First-principles data

| crystal | system | theory | remark | result |
|---|---|---|---|---|
| NH2/NH-terminated β-Si3N4(0001) (6.0 NH2 nm⁻², 6.0 NH nm⁻²) | band of the scissor of NH2 bonded to Si (3 modes per cell) at the reacting site before the step N-H* + SiPh(OMe)3 → N-SiPh(OMe)2* + MeOH, 1.5 nm² cell | rev-vdW-DF2 | such values missed their lab check in r2SCAN+rVV10 | mean harmonic wavenumber weighted by IR intensity 1480 1/cm |
| hydroxylated α-cristobalite SiO2(101) (single silanols, 4.9 OH/nm²) | band of the Si-O stretch of OH bonded to Si (mixed with the bend of OH bonded to Si; motion of the slab's own bonds; 5 modes per cell) at the reacting site before the step O-H* + Ru(EtCp)(dmpd) → O-Ru(EtCp)* + Hdmpd (dmpd = 2,4-dimethylpentadienyl), 1.6 nm² cell | r2SCAN+rVV10 | such values missed their lab check in r2SCAN+rVV10 | mean harmonic wavenumber weighted by IR intensity 915 1/cm; ν̃_harm with H replaced by ²H 873 1/cm |